{"compound": "α-cristobalite SiO2(101) with 4.9 Cl per nm²", "system": "etch step (*O)3SiCl + HF(g) + NH3(g) → (*O)3SiF + HCl(g) + NH3(g) (HF replacing Cl, with NH3 as the proton's relay), 1.63 nm² cell", "method": "rev-vdW-DF2//r2SCAN+rVV10", "remark": "not checked against measurements", "coadsorption energy E_coads of both reactant molecules (negative = bound) [eV]": -0.95, "reaction energy ΔEr (free reactants → free products) [eV]": -0.48}
{"compound": "amorphous Si3N4 with 4.3 F and 4.3 NH per nm²", "system": "etch step (*N)SiF3 + HF(g) + HF(g) → *NH + HF(g) + SiF4(g) (HF breaking the last Si-N back bond, with a second HF as the proton's relay; once the site has reacted with 2 HF), at the Si that starts bonded to F at 1.57, F at 1.57, F at 1.58 and N at 1.68 Å, whose 1.68 Å bond breaks, 1.16 nm² cell", "method": "rev-vdW-DF2//r2SCAN+rVV10", "remark": "not checked against measurements; a lower adsorbed state, with the proton already passed, may exist; one patch of a glass that a learned potential made; one site of one small amorphous model; the reference surface relaxed to a lower form; the surface is metastable, as it has a lower form", "coadsorption energy E_coads of both reactant molecules (negative = bound) [eV]": -0.95}
{"compound": "Si(100)-(2×1) saturated with coadsorbed NH2 and H (one of each per dimer, NH2 in a same-side arrangement along the row)", "system": "etch step (*Si)2(*SiH)Si(NH2) + HF(g) + H2O(g) → (*Si)2SiF(NH2) + *SiH2 + H2O(g) (HF breaking the Si-Si dimer bond, with H2O as the proton's relay), lateral cell size: 1.18 nm²", "method": "HSE06-D3(BJ)//r2SCAN+rVV10 with a ωB97M-V cluster correction", "remark": "not checked against measurements", "coadsorption energy E_coads of both reactant molecules (negative = bound) [eV]": -1.24, "reaction energy ΔEr (free reactants → free products) [eV]": -1.63, "ΔE (separated reactants → adsorbed products) [eV]": -2.01, "desorption energy of the gas-phase product [eV]": 0.37}
{"compound": "hydrogen-terminated germanium (111) with one Ge-H bond per top-layer atom", "system": "etch step (*Ge)3GeH + HF(g) + HF(g) → (*Ge)3GeF + HF(g) + H2(g) (HF replacing H, with a second HF as the proton's relay), lateral cell size: 1.25 nm²", "method": "RPBE//r2SCAN+rVV10", "remark": "not checked against measurements", "coadsorption energy E_coads of both reactant molecules (negative = bound) [eV]": -0.11, "reaction energy ΔEr (free reactants → free products) [eV]": -0.33, "ΔE (separated reactants → adsorbed products) [eV]": -0.53, "E(both gaseous products desorbed) − E(both adsorbed) [eV]": 0.20}
{"compound": "Si0.5Ge0.5(100) surface with OH on the Si atom and H on the Ge atom of every dimer, on alternating sides of the dimer row", "system": "etch step (*Ge)(*GeH)(*Si)Si(OH) + HF(g) + HF(g) → (*Ge)(*GeH)SiF(OH) + *SiH + HF(g) (HF breaking the Si-Si back bond, with a second HF as the proton's relay), reacting Si initially bonded to O (1.66 Å), Si (2.36 Å), Ge (2.40 Å) and Ge (2.47 Å), breaking the 2.36 Å bond, cell area 1.22 nm²", "method": "HSE06-D3(BJ)//r2SCAN+rVV10 with a ωB97M-V cluster correction", "remark": "not checked against measurements; one random arrangement of the alloy", "coadsorption energy E_coads of both reactant molecules (negative = bound) [eV]": -1.32, "reaction energy ΔEr (free reactants → free products) [eV]": -0.96, "ΔE (separated reactants → adsorbed products) [eV]": -1.41}
{"compound": "(-111) surface of hydroxylated monoclinic HfO2, 2.3 bridging and 2.3 terminal OH/nm²", "system": "etch step *Hf + *OH + HCl(g) + H2O(g) → *Hf-Cl + H2O(g) + H2O(g) (HCl turning OH into H2O, with H2O as the proton's relay), in-plane supercell area: 1.31 nm2", "method": "ωB97M-V//r2SCAN+rVV10", "remark": "not checked against measurements", "coadsorption energy of the two molecules before reaction (negative = bound) [eV]": -1.47, "reaction energy ΔE = E(separated products) − E(separated reactants) [eV]": -0.19, "overall reaction energy at the most favorable site found, separated reactants to separated products [eV]": -0.50, "ΔE_rxn (separated reactants → adsorbed products, before desorption) [eV]": -2.78}
{"compound": "GaAs(110), with one OH on each top Ga and one H on each top As", "system": "etch step *Ga + *AsH + HF(g) + HF(g) → *Ga-F + *AsH-H + HF(g) (HF splitting its H-F bond over Ga and AsH, with a second HF as the proton's relay), in-plane supercell area: 1.35 nm2", "method": "HSE06-D3(BJ)//r2SCAN+rVV10", "remark": "not checked against measurements; the surface is metastable, as it has a lower form", "coadsorption energy of the two molecules before reaction (negative = bound) [eV]": -1.75, "reaction energy ΔE = E(separated products) − E(separated reactants) [eV]": 1.10, "ΔE_rxn (separated reactants → adsorbed products, before desorption) [eV]": 0.55}
{"compound": "amorphous InGaZnO4 with an OH coverage of 6.9 nm⁻²", "system": "etch step *Ga + *OH + HCl(g) + H2O(g) → *Ga-Cl + H2O(g) + H2O(g) (HCl turning OH into H2O, with H2O as the proton's relay, with its Cl going to Ga), in-plane supercell area: 1.16 nm2", "method": "RPBE//r2SCAN+rVV10", "remark": "not checked against measurements; one patch of a glass that a learned potential made; the surface is metastable, as it has a lower form", "coadsorption energy of the two molecules before reaction (negative = bound) [eV]": -0.29, "reaction energy ΔE = E(separated products) − E(separated reactants) [eV]": -0.82, "overall reaction energy at the most favorable site found, separated reactants to separated products [eV]": -0.73, "ΔE_rxn (separated reactants → adsorbed products, before desorption) [eV]": -0.77, "E_des,total (both gaseous products) [eV]": -0.05}